Calculated properties

O₂Si-back-bonded Si dangling bond near the SiO₂/Si(111) interface, 1.4 Å into the a-SiO₂ from interface 1; HSE06 (remark: one site in one model; one charge is only metastable; this method missed its lab check); vertical level above valence band of Si (charge -1 to 0) 1.24 eV; relaxation energy after the vertical transition (charge -1 to 0) 0.40 eV; mass-weighted displacement ΔQ between the charge states (0/-1) 2.2 amu^½ Å